Calculated properties

At the PBEsol ΔSCF on r²SCAN+rVV10 geometries level, a surface Hf atom (bonded to 6 O, and to N of the adsorbate; 0.8 Å below the adsorbate-free surface's top heavy atom; one of 2 alike) beside intact adsorbed Hf(NEtMe)4 on clean monoclinic HfO2(-111) slab (surface coverage 0.76 nm⁻²) (remark: its lab check passed, but had no case like this; less sure for a transition metal in a compound) shows a Hf 4f7/2 core-level shift with respect to the substrate line of -0.24 eV.